First-principles data

Calculations on the Pb_Ga defect in orthorhombic Ba3Ga2Ge2 in Immm (1 out of 10) with HSE06 yield a density of states N(E) averaged over approximately EF ± 0.4 eV of 0.306 states/eV per atom.
Calculations on As substituting for Se (next to 1 Mo and 2 Ti) in a sheet of TiMoSe4 (4.17% As) with HSE06 yield a density of states N(E) averaged over approximately EF ± 0.4 eV of 0.187 states/eV per atom.
With HSE06, we obtain for the Zn_Si defect in orthorhombic Rh5Ge2Si in Pbam (1 out of 4) a density of states N(E) averaged over approximately EF ± 0.4 eV of 0.392 states/eV per atom.
Calculations on tetragonal VPd14Al in P4/mmm with PBEsol yield a density of states N(E) averaged over approximately EF ± 0.4 eV of 1.139 states/eV per atom.
Calculations on a neutral Pd vacancy in Pd3Tl2Se2 in R-3m (28-atom cell) with r2SCAN+SOC yield a density of states N(E) averaged over approximately EF ± 0.4 eV of 0.484 states/eV per atom.
Calculations on the V_Te^{0} defect (site 2 of 3) in monoclinic Sb3AsTe3 in C2/m (supercell size: 42 atoms) with HSE12s yield a density of states N(E) averaged over approximately EF ± 0.4 eV of 0.195 states/eV per atom.
Calculations on the H_i^{0} defect in hexagonal Hf2Ge in P-62m (supercell size: 27 atoms) with PBEsol yield a density of states N(E) averaged over approximately EF ± 0.4 eV of 0.437 states/eV per atom.
With r2SCAN, we obtain for monoclinic Y5Ga4 in C2/m a density of states N(E) averaged over approximately EF ± 0.4 eV of 0.696 states/eV per atom.
With vdW-DF-cx, we obtain for the Y_K defect (site 1 of 2) in trigonal K3Ta2PbO9 in P-3m1 (1 out of 6) a density of states N(E) averaged over approximately EF ± 0.4 eV of 0.001 states/eV per atom.
With PBEsol, we obtain for a neutral C vacancy (next to 6 Mo) in TaWMo2C4 in P3m1 (32-atom cell) a density of states N(E) averaged over approximately EF ± 0.4 eV of 0.368 states/eV per atom.
With PBEsol, we obtain for the V_Sc^{0} defect (next to 2 C, 1 P and 3 Se) in triclinic Sc6C2PSe3 in P-1 (supercell size: 36 atoms) a density of states N(E) averaged over approximately EF ± 0.4 eV of 0.156 states/eV per atom.
With HSE06, we obtain for the Pt_Ni defect in orthorhombic TaNbNi in Fmmm (1 out of 12) a density of states N(E) averaged over approximately EF ± 0.4 eV of 0.715 states/eV per atom.
Calculations on tetragonal YZrGe in I4/mmm with r2SCAN yield a density of states N(E) averaged over approximately EF ± 0.4 eV of 0.978 states/eV per atom.
With PBEsol, we obtain for As substituting for Si in WTi2C2Si in P63/mmc (1 in 8) a density of states N(E) averaged over approximately EF ± 0.4 eV of 0.472 states/eV per atom.
With HSE06, we obtain for tetragonal Nb2RuB2 in P4/mnc a density of states N(E) averaged over approximately EF ± 0.4 eV of 0.399 states/eV per atom.
With r2SCAN, we obtain for Sc substituting for Ge in FeGe2 in I4/mcm (1 in 16) a density of states N(E) averaged over approximately EF ± 0.4 eV of 0.424 states/eV per atom, a spin polarization P close to the Fermi level of -9.12 %, a net spin magnetic moment per cell of 13.45 Bohr magnetons and a maximum local spin moment of 2.184 Bohr magnetons.
Calculations on tetragonal SrMgAl3 in I-4m2 with HSEsol yield a density of states N(E) averaged over approximately EF ± 0.4 eV of 0.249 states/eV per atom.
With HSE06, we obtain for a neutral Sc vacancy (next to 3 Ga, 3 Sb and 8 Sc) in Sc10Ga3Sb3 in P-62m (32-atom cell) a density of states N(E) averaged over approximately EF ± 0.4 eV of 0.463 states/eV per atom.
Calculations on Zr substituting for Ta (site 3 of 3) in Ta3TiVC5 in R3m (1 in 12) with r2SCAN (remark: doubtful: the cells may differ in a second way, such as a distortion that only some of them made, so their differences needn't come from the stated change) yield a density of states N(E) averaged over approximately EF ± 0.4 eV of 0.315 states/eV per atom.
Calculations on the Zr_Ti defect (site 2 of 2) in tetragonal Ti2MoAl5 in P4/mmm (1 out of 8) with HSE06 yield a density of states N(E) averaged over approximately EF ± 0.4 eV of 0.394 states/eV per atom.
With HSEsol, we obtain for Al substituting for Ti in ZrTiSeTe3 in Pm (1 in 4) (remark: doubtful: the average over energy may be far from the value at the Fermi level itself, and can even change the other way) a density of states N(E) averaged over approximately EF ± 0.4 eV of 0.182 states/eV per atom.
With r2SCAN, we obtain for the Ti_Hf defect in cubic MgHfFe4 in F-43m (1 out of 4) (remark: doubtful) a density of states N(E) averaged over approximately EF ± 0.4 eV of 0.782 states/eV per atom, a spin polarization P close to the Fermi level of -47.58 %, a net spin magnetic moment per cell of 30.65 Bohr magnetons and a maximum local spin moment of 2.376 Bohr magnetons.
With r2SCAN+rVV10+SOC, we obtain for monoclinic Hf2ZrNbS8 in Pm a density of states N(E) averaged over approximately EF ± 0.4 eV of 0.303 states/eV per atom.
With r2SCAN, we obtain for Ba2SrPd in Immm a density of states N(E) averaged over approximately EF ± 0.4 eV of 0.746 states/eV per atom.